{"compound": "Ba(OH)₂·H₂O", "space_group": "Pmc2₁, orthorhombic", "method": "r2SCAN+rVV10", "heat capacity per unit mass at constant volume and 298 K [J/(g K)]": 0.603}
{"compound": "Ca2Ta2O7", "space_group": "C2/m", "method": "r2SCAN", "heat capacity per unit mass at constant volume and 298 K [J/(g K)]": 0.379}
{"compound": "K₂AsH", "space_group": "Cmcm, orthorhombic", "method": "r2SCAN+rVV10", "heat capacity per unit mass at constant volume and 298 K [J/(g K)]": 0.556}
{"compound": "Gd₅Y₃O₁₂", "space_group": "I2₁2₁2₁, orthorhombic", "method": "r2SCAN", "heat capacity per unit mass at constant volume and 298 K [J/(g K)]": 0.330}
{"compound": "Sr₂CrN₃", "space_group": "P1̄, triclinic", "method": "r2SCAN", "heat capacity per unit mass at constant volume and 298 K [J/(g K)]": 0.432}
{"compound": "GeSeS", "space_group": "P21/c", "method": "r2SCAN+rVV10", "heat capacity per unit mass at constant volume and 298 K [J/(g K)]": 0.369}
{"compound": "CaCrB₃O₇", "space_group": "Cmme, orthorhombic", "method": "r2SCAN+U", "heat capacity per unit mass at constant volume and 298 K [J/(g K)]": 0.708}
{"compound": "Rb₂NaMnF₆", "space_group": "I4/mmm, tetragonal", "method": "r2SCAN+U", "heat capacity per unit mass at constant volume and 298 K [J/(g K)]": 0.611}
{"compound": "K₂Fe(SO₄)₂·2H₂O", "space_group": "P1̄, triclinic", "method": "r2SCAN+U", "heat capacity per unit mass at constant volume and 298 K [J/(g K)]": 0.804}
{"compound": "SrCoAs2O7", "space_group": "P21/c", "method": "r2SCAN+U", "heat capacity per unit mass at constant volume and 298 K [J/(g K)]": 0.497}
{"compound": "Sr₂Si₅N₈", "space_group": "Pmn2₁, orthorhombic", "method": "r2SCAN", "heat capacity per unit mass at constant volume and 298 K [J/(g K)]": 0.533}
{"compound": "Co(SO₄)F", "space_group": "P1̄, triclinic", "method": "r2SCAN+U", "heat capacity per unit mass at constant volume and 298 K [J/(g K)]": 0.677}